First-principles data

## asymmetric Σ75 CSL boundary (3 -4 0)/(2 -11 10) (52.2°) with S solute atoms in BCC Mo, lowest-energy structure located, 1.34 solutes per nm²
PBEsol + Landauer transport results
remark: the same calculation in r2SCAN missed its lab check on pure metals' clean boundaries
solute-induced increase in specific grain boundary resistance: 0.053 fΩ m²
specific resistance (resistance × area): 0.959 fΩ m²
R̄ (incident from (3 -4 0) grain): 54.2 %
R̄ (incident from (2 -11 10) grain): 53.5 %
Landauer conductance per unit cross-sectional area: 0.5614 ×10¹⁵ S/m²